DFT results

With WC, we obtain for triclinic RbSnAlF6 in P1, no. 1 a calculated bandgap of 4.57 eV.
With DD-r2SCANH, we obtain for monoclinic GePtO4 in P2/m, no. 10 (remark: doubtful: the step to a band edge, which was taken from another method's bands, may not hold here) a calculated bandgap of 0.93 eV.